At the PBEsol level, Hf2 N6 Ti3 Zr1 in P3m1 shows a mean density of states in a window of roughly ±0.4 eV centred on E_F of 0.311 states/eV per atom.
At the PBEsol level, Mo_Ge in α-quartz germanium(IV) oxide (1 in 9) (remark: doubtful: differences from other cells or methods may come from unequal k-meshes, smearings or other settings) shows a largest on-site spin moment of 0.992 μB.
At the r2SCAN level, Si substituting for P (site 1 of 5) in Ga5AlP5As in P3m1 (1 in 15) shows a calculated largest eigenvalue gap in the neighborhood of the Fermi level of 1.264 eV and a calculated E_gap (HOMO-LUMO) of 0.000 eV.
According to r2SCAN, As4 In5 P1 (100) in Imm2 (8.5 Å film) has a calculated bandgap of 1.25 eV.
According to SCAN, the (11-20) surface of NaBeP in P-6m2 (20.1 Å film) has an electron affinity (EA) of 3.28 eV.
At the LDA level, Sb_Se (next to 3 Sn) in Pt1 S3 Se1 Sn1 in Cm (1 in 6) (remark: doubtful: it includes the strain energy of another functional's geometry) shows a ΔE_sub of 1.68 eV.
At the PBEsol level, a neutral As vacancy (site 1 of 2) in In3PAs2 in P63mc (36-atom cell, from the pure elements) shows a formation energy E_f of 2.19 eV.
At the HSE06 level, neutral Sb_Bi in Bi1 Ir1 Sb1 in P1̄ (36-atom cell) shows a mean outward relaxation of the nearest neighbours around the defect of -0.052 angstrom and a largest displacement of a host atom of 0.063 angstrom.
At the r2SCAN level, Al6 Cu2 Ru1 W1 (010) in Amm2 (4.3 Å film) shows a work function of 4.28 eV.
According to TASK, C_N (site 4 of 4) in Al1 In3 N4 in Pc (1 in 16) has a calculated largest eigenvalue gap in the neighborhood of the Fermi level of 0.744 eV and a calculated E_gap (HOMO-LUMO) of 0.028 eV.
According to rev-vdW-DF2, neutral v_Ti (site 4 of 4) in Nb1 Si8 Ti6 Zr1 in P2/m (32-atom cell, from the pure elements) (remark: doubtful: it includes the strain energy of another functional's geometry) has a formation energy E_f of 1.91 eV.
At the PBEsol level, Te_In in pyrochlore-type indium pyrosilicate (1 in 8) shows a ΔE_sub of 4.32 eV.
At the optB88-vdW level, a sheet of SnPtSe4 in C2/m (3 layers) shows a VBM depth below vacuum of 5.55 eV.
According to r²SCAN+SOC, neutral W_Ta (next to 7 Ta and 1 W) in Ta5 W2 in R3̄m (28-atom cell, W-rich) (remark: doubtful: it includes the strain energy of another functional's geometry) has a formation energy E_f of -0.32 eV.
According to mTASK, MgFeF4 in C2/c has a calculated largest eigenvalue gap in the neighborhood of the Fermi level of 3.026 eV and a calculated E_gap (HOMO-LUMO) of 2.242 eV.
At the r²SCAN+rVV10 level, CoPtNi2Si5 in P3m1 shows an E_form of -0.36 eV atom⁻¹.
At the PBEsol level, I_Te (next to 3 Ti) in a sheet of Te8 Ti3 Zr1 (1 in 24) (remark: doubtful) shows a total spin moment m_s of the cell of 0.500 μB and a largest on-site spin moment of 0.064 μB.
At the r2SCAN level, Cs1 In2 K3 O8 Sc2 in C2/m shows a m_e* of 0.37 mₑ.
At the PBEsol level, a thin film exposing the (110) face of Ca5 In4 Zn1 (about 8 Å thick) shows a unit-cell parameter a of 5.340 angstrom, a unit-cell parameter b of 18.65 angstrom, an average nearest-neighbour interatomic distance of 3.206 angstrom and a distance between the outermost atomic planes of 5.614 angstrom.
At the PBEsol level, Ga4 Mn5 Zn1 in P4/mmm (remark: doubtful) shows a mean density of states in a window of roughly ±0.2 eV centred on E_F of 0.540 states/eV per atom.
At the vdW-DF level, Ga2 La1 Pd2 Sc1 (101̄0) in P3̄m1 (11.5 Å film) (remark: doubtful: it includes the strain energy of another functional's geometry) shows a surface energy per unit area of 1.31 J m-2.
According to PET-MAD-S 1.6 (machine-learned potential), C3 N4 Si1 in Pm has a B_0 of 265 GPa.
At the r2SCAN level, Cd substituting for Na (7-fold site) in Na2PdS2 in Cmc21 (1 in 12) shows a ΔE_sub of 1.73 eV.
At the r2SCAN level, a neutral Se vacancy (site 2 of 3) in Sc5TeSe5 in P-1 (33-atom cell) shows a mean outward relaxation of the nearest neighbours around the defect of 0.065 angstrom and a largest displacement of a host atom of 0.183 angstrom.